Computed values

When SiO2 (phase not stated) is measured, the electron affinity is 0.9 eV. PBE predicts that the (0001) surface of α-quartz SiO2 (space group P3121) (7.3 Å film) has an electron affinity of 4.42 eV.

LDA gives the (101̄0) facet of MgCsCl₃ (space group P6₃/mmc, hexagonal) (thickness t = 18.7 Å) an electron affinity of 0.81 eV.

Experiment gives the (110) surface of AlSb (F-43m) an electron affinity of 3.65 eV (single crystal, (110) face, photoelectric threshold minus gap). rSCAN gives the (110) facet of cubic AlSb (thickness t = 11.0 Å) an electron affinity of 4.34 eV.

r2SCAN+rVV10 gives the (100) facet of anti-Ruddlesden–Popper Ca₄As₂O (thickness t = 11.2 Å) an electron affinity of 2.84 eV.

rev-vdW-DF2 predicts that the (100) surface of SnSi3 (space group C2/m) (6.6 Å film, hydrogen-capped) has an electron affinity of 3.72 eV.

optB88-vdW predicts that the (001) facet of ordered Zr₀.₅Ti₀.₅O₂ (space group P2₁2₁2, orthorhombic) (thickness t = 11.4 Å) has an electron affinity of 2.36 eV.

PBEsol gives the (101̄0) facet of YF₃ (space group P3̄m1, trigonal) (thickness t = 6.8 Å) an electron affinity of 1.77 eV.

Experiment gives HfO2 (phase not stated) an electron affinity of 2.5 eV. PBEsol predicts that the (100) facet of tetragonal HfO₂ (thickness t = 12.4 Å) has an electron affinity of 1.85 eV.